Computed values

Formula, Space group, Case, Theory, Remark, Result
"Mo(110), with half a layer of O in threefold hollows (2×1)", -, "adsorbed product of the step H2 → H* + H* (H2 dissociates at a bond to H), coverage 0.89 per nm²", r²SCAN on r²SCAN+rVV10 geometries, the product may have lower forms, electron work function (EWF) with adsorbate 5.20 eV
gas-phase dissociative ionization e⁻ + BH(OEt) → BH + OEt⁺ (rearranged) + 2 e⁻, -, -, ωB97M-V//ωB97X-D3(BJ), not checked against measurements, thermodynamic threshold energy at 0 K 11.26 eV
NbRh, #10, "relaxed using the r2SCAN functional, b the shortest axis and c the longest", HSE06, the lattice has imaginary phonons at 295 K in one or more functionals, Fermi velocity averaged over the Fermi surface 5.49 ×10⁵ m/s
noncrystalline SiO2 with a surface Si-CH3 concentration of 4.1 per nm², -, "reaction SiMe3(NMe2) → SiMe3* + NMe2* (opening one of the surface's Si-O bonds; SiMe3(NMe2) = (dimethylamino)trimethylsilane), 1.45 nm² periodic slab, gas held at 10 Pa", transition-state theory on HSE06-D3(BJ)//r²SCAN+rVV10, "r2SCAN+rVV10 missed its lab check on sticking probabilities; a higher saddle may lie on the way; an unconfirmed saddle; may include the release of crowding strain; one patch of a glass that a learned potential made; the product can fall back, so it assumes a further step that takes 1 s; the slab may have a lower form; with estimated vibrations", "log10(r_net / s⁻¹) per site at 150 °C, competing reactions neglected -26.7; log10(r_net / s⁻¹) per site at 250 °C, competing reactions neglected -24.5; log10(r_net / s⁻¹) per site at 350 °C, competing reactions neglected -23.0; log10(r_net / s⁻¹) per site at 450 °C, competing reactions neglected -21.9"
"θ-TaN(0001), with a full layer of NH in the places of the next N", -, -, PBEsol on r²SCAN+rVV10 geometries, an idealized termination, E_vac − EF 2.86 eV
"a 5-atom Pt cluster on Ru(0001), with a quarter layer of O in hcp hollows (2×2)", -, "lowest form found, unreacted with the surface", PBEsol, "the same calculation in r2SCAN+rVV10 missed its lab check; a larger cell may hold a lower, longer shape; rests on an intact structure that is metastable against reacting with the surface", "energy gain per atom on clustering of isolated adatoms (positive if clustering is favourable) 0.45 eV; ΔE for detaching one adatom to infinite separation on the surface 0.69 eV; E_f/atom, referenced to the bulk metal 0.83 eV; energy to split into supported clusters of 3 and 2 atoms 0.77 eV"
"TiN(111), with a full layer of O in the places of the next N, and H on one O in three", -, "C atom (bonded to 3 H and Ga; one of 3 alike) of intact adsorbed GaMe3, coverage 1.08 per nm²", r²SCAN ΔSCF on r²SCAN+rVV10 geometries, "its lab check passed, but had no case like this; an idealized termination; the hole is probably overscreened in this small cell", C 1s core-level binding energy relative to EF (calibrated against one experimental peak) 284.02 eV
"substrate-free Hf0.5Zr0.5O2 film with a thickness of 5 cation layers, cut parallel to the (111) plane of the polar Pca21 crystal", -, "c-axis polarization, plane-by-plane Hf/Zr alternation, 2 extra F⁻ on the + surface and as many F in place of O on the − surface per 45 Å² cell", LDA on r²SCAN+rVV10 geometries, not checked against measurements; it may have no barrier to the lower form; only metastable, vacuum level offset ΔE_vac (positive polar face minus negative polar face) 0.11 eV
pristine (101) facet of anatase TiO2, -, "etch step *OH + *OH → *O + H2O(g) (H2O forming from OH and a neighbouring OH; once the site has reacted with 2 HF), lateral cell area of 1.16 nm²", r²SCAN+rVV10, -, qTS(H) of the reacting atom (Bader) 0.64 e
"Si dangling bond with one Ge, one O and one Si neighbour near the interface of HfO2/SiO2 on (001)-oriented Si0.75Ge0.25 strained to Si", -, "0.6 Å into the Si0.75Ge0.25 from interface 1, the upper (001) face of Si0.75Ge0.25 against SiO2, total charge 0, reaction: Si• + HCl → Si-Cl + H", HSE06, "one path at one site in one model; the molecule starts bonded to another atom; the released atom ends up bonded, not free; an end point may not be fully relaxed; not checked against measurements", EIS relative to neutral DB + HCl(g) -0.49 eV
Cu at the Mo(001)/TiN(001) coincidence interface, -, "solute coverage 1 atom per 0.79 nm², 8:9 coincidence cell, 45° rotation, TiN strained -0.7% and -0.7%", PBEsol, "the same calculation in r2SCAN missed its lab check; an idealized interface, with no sites tried inside the TiN", "change in ideal work of separation per segregant atom, Rice-Wang thermodynamic model, segregant on the TiN fracture surface (negative if embrittling) 3.46 eV"
amorphous InGaZnO4 of low density (5.53 g/cm³), -, "O atom (bonded to 1 In, 1 Ga and 1 Zn; 2.90 Å from the defect) at an O vacancy (charge +2; the missing O was bonded to 1 Ga and 2 Zn; nearest metals Zn at 2.2 Å, Ga at 2.3 Å, Zn at 2.5 Å, Zn at 3.1 Å and Ga at 3.7 Å)", r2SCAN, such values missed their lab check; a learned potential made the glass, oxygen-17 quadrupolar coupling C_Q 5.12 MHz; ηQ 0.83
180° DW on (110) in o-ZrO2 (Pca21), -, "a twin that exchanges a and b, by the operation (b,-a,-c)", r²SCAN+rVV10, not checked against measurements; the cell's two walls differ, "domain wall energy per unit area 511.5 mJ/m²; DW motion barrier for a uniform one-step displacement of the whole wall, O confined to its cation tetrahedron 43.4 mJ/m²; electric field at which the rigid-wall migration barrier vanishes at 0 K, with oxygen staying inside its cation tetrahedron 4.6 MV/cm"
gallium dangling bond back-bonded to three nitrogen atoms near the interface of Al2O3 with the (0001) surface of Al0.25Ga0.75N, -, "0.9 Å into the Al0.25Ga0.75N from interface 1, the Ga face, (0001), of Al0.25Ga0.75N against Al2O3, total charge 0, reaction: Ga-H + H2O → Ga-OH + H2", RPBE, one path at one site in one model; not checked against measurements, initial state (IS) energy with the noninteracting neutral passivated defect and H2O gas molecule as the reference 1.20 eV; TS energy vs. isolated neutral passivated site + H2O(g) 2.11 eV
acid dissociation HSO4⁻ ⇌ SO4²⁻ + H⁺ in aqueous solution, -, "ligand, in any protonation state: sulfate", ωB97M-V/C-PCM//B3LYP-D4 with no outer waters and a literature proton hydration energy, the same calculation in ωB97M-V/SMD missed its lab check, pKa (25 °C) 9.4
alpha-aluminum trifluoride, -, "cobalt interstitial (Co_{i}), dopant-favourable growth limit, μ_Co − μ_Co(elemental) = 0 eV", r²SCAN with HSE06 band edges, a lower state may be missing; the defect may not keep this charge in a larger cell; an unsure finite-size correction; not checked against measurements, "formation energy (charge +4, Fermi level at VBM) -7.17 eV"
"loss of one H atom from adsorbed AlH2I to the Al/Rh-terminated RhAl(110) surface, leaving AlHI* and H*", -, -, harmonic transition-state theory on RPBE//rev-vdW-DF2, -, log10 of the reactive sticking coefficient at 300 °C 0.0
ZrIrSi, #62, "relaxed using the r2SCAN functional, b the shortest axis and c the longest", PBEsol, -, Fermi velocity averaged over the Fermi surface 3.02 ×10⁵ m/s
Ir–acac bond cleavage on Ir(211) (Ir(acac)(CO)2* → Ir(CO)2* + acac*), -, acac: acetylacetonate, optB88-vdW//rev-vdW-DF2, "the same calculation in rev-vdW-DF2 missed its lab check; the barrier may be too low, as DFT didn't follow the whole path", "intrinsic activation energy of the surface step, from the adsorbed reactant 0.04 eV; transition-state energy referenced to the vapour-phase reactant -4.21 eV"
homogeneous gas reaction in which W(CO)5 oxidatively adds SiH2Cl2 to afford WH(SiHCl2)(CO)5, -, -, ωB97M-V//ωB97X-D3(BJ), this method missed its lab check on activation energies, "enthalpy of activation at 298 K (singlet pathway, from separated reactants) -25.4 kJ/mol"
reaction HCl* → Cl* + H* on Al/Ni-terminated NiAl(110) precovered with 8.5 O per nm², -, simulation cell of 0.94 nm² in the surface plane, r²SCAN+rVV10//rev-vdW-DF2, "the same calculation in rev-vdW-DF2 missed its lab check on clean surfaces' barriers; the surface itself rearranges; the layer rearranges into a higher form than its reference, and a lower one may exist; the barrier may be too high, as the path starts above the reactants' lowest state", "reverse barrier height, Eb,rev, from products at infinite separation on the surface 1.36 eV"
vacant O site near the boundary between non-crystalline Al2O3 and non-crystalline SiO2, -, "interface 1, depth 5.9 Å into a-SiO2, 2 silicon neighbors", HISS, one site in one model; shallow levels aren't counted, "most stable defect charge state with the Fermi energy at the amorphous Al2O3 valence-band edge 2 e; q(EF = E_CBM), a-Al2O3 -1 e"
3-layer stack of GaS in AbbA BaaB AbbA stacking, -, "registry given bottom first, anions in caps", r²SCAN+rVV10, -, separation of the closest atomic planes of layers 1 and 2 (numbered bottom to top) 3.205 Å; separation of the closest atomic planes of layers 2 and 3 (numbered bottom to top) 3.205 Å
monolayer H-WTe2 on a polar monolayer of α-In2Se3, -, "2×2 on √3×√3 cells, rotated by 30°, the polar layer strained to fit", r²SCAN+rVV10, not checked against measurements, biaxial strain of the α-In2Se3 layer 1.51 %; magnitude of the electrostatic potential step across a lone α-In2Se3 layer on this lattice 1.335 V; biaxial strain of the H-WTe2 layer 0.00 %